{"formula": "pristine TiN(100)", "case": "inhibitor layer of hexanethiol (bound by HexSH → C6H13S* + ½ H2), grafting density 0.6 molecules/nm², 1.78 nm² simulation cell", "xc": "r2SCAN+rVV10", "mean S–Ti bond distance between adsorbate and surface [Å]": 2.67, "average Bader partial charge of the largest surface-bound fragment of a molecule [e]": -0.66, "inhibitor-induced change in the dipole moment of the cell, relative to the uninhibited surface, positive if its positive end points away from the surface [e Å]": -0.15}